Q: What does HSE06 hybrid DFT give for the Al_Si–Al_Si pair in alpha-quartz O2Si (charge -1, spin 1/2, about C1 symmetry, nucleus: Si with 4 O at 1.58 to 1.62 Å, 3.47 Å from the atom with the most spin) (remark: the isotropic part lacks core polarization)?
A: The isotropic HFCC of ²⁹Si is 0.74 MHz and the anisotropic HF interaction constant b for ²⁹Si (defined by A∥ = a + 2b) is -0.34 MHz.

Task: estimate the r2SCAN on HSE06 geometries result for the vanadium interstitial in diamond cubic Si (Fd-3m) (charge +2, spin 3/2, about Td symmetry, nucleus: Si with 4 Si at 2.35 to 2.36 Å, 4.53 Å from the atom with the most spin, mean of 12 alike) (remark: the isotropic part lacks core polarization).
Answer: isotropic HFCC of ²⁹Si -0.10 MHz and anisotropic HF interaction constant b for ²⁹Si (defined by A∥ = a + 2b) 0.17 MHz

Task: estimate the HSE06 hybrid DFT result for Ga on Si's site in 4H-SiC (P63mc) (4H polytype, charge 0, spin 1/2, on the hexagonal site of Si, about C1 symmetry, nucleus: Si with 4 C at 1.85 to 1.89 Å, 1.85 Å from the atom with the most spin) (remark: the isotropic part lacks core polarization).
Answer: isotropic HFCC of ²⁹Si 16.1 MHz and anisotropic HF interaction constant b for ²⁹Si (defined by A∥ = a + 2b) 0.30 MHz

Q: What does DD-PBE0 on HSE06 geometries give for the Zr_Si defect in β-N4Si3 (charge -1, spin 1/2, about Cs symmetry, nucleus: Si with 4 N at 1.73 to 1.74 Å, 4.59 Å from the atom with the most spin) (remark: the isotropic part lacks core polarization)?
A: The isotropic HFCC of ²⁹Si is -50.0 MHz and the anisotropic HF interaction constant b for ²⁹Si (defined by A∥ = a + 2b) is -2.83 MHz.